{"compound": "Zr2Pd/GaAs (001)", "method": "r²SCAN with HSE06 band edges", "remark": "this method failed its lab check", "n-type Schottky barrier height [eV]": 0.51, "p-type Schottky barrier height [eV]": 0.71}
{"compound": "Al0.375Ga0.625N/In0.1875Al0.5Ga0.3125N on GaN(0001)", "method": "HSE06+SOC", "conduction band offset ΔE_c (positive if lower in Al0.375Ga0.625N) [eV]": -0.408, "theoretical bandgap of Al0.375Ga0.625N [eV]": 3.881, "theoretical bandgap of In0.1875Al0.5Ga0.3125N [eV]": 3.369}
{"compound": "LuSi on InP(001)", "method": "r2SCAN", "interfacial energy per unit area (γ_int) [J/m²]": -0.34}
{"compound": "cubic ZnS (110)/cubic Si (110)", "method": "r²SCAN+rVV10 with dielectric-dependent hybrid r²SCAN band edges", "valence band offset ΔE_v (positive if lower in Si) [eV]": -1.94, "lab value": "the interface of Si with ZnS: valence band offset 0.7 eV (in size, (111) face)"}